Simulation summary

crystal, space group, theory, result
hexagonal Ni2Li13N5, P6/mmm, DFT-r2SCAN, net magnetic moment μ 0.10 μ_B/atom
tetragonal Fe5Mn3As4, P4mm, DFT-r2SCAN, density 7.10 g/cm³; E_hull (compound itself excluded from the hull) 17 meV atom⁻¹; cohesive energy (E_coh) 3.94 eV per atom; D(EF) 0.27 per eV per atom
ScAu2, I4/mmm, DFT-PBE, net magnetic moment μ 0.00 μ_B/atom
monoclinic InAgF4, C2/c, DFT-r2SCAN, theoretical energy gap 1.46 eV